First-principles data

Formula  Space group  System  Method  Computed direct band gap [eV]  expt.
wurtzite AlN  P63mc  +1.5% biaxial strain in the (0001) plane, other dimensions held  LDA  3.924  unstrained AlN (P63mc): band gap = 5.9 eV
Ge2HfTiO6  P4/mmm, tetragonal  -  HSE06  2.767  -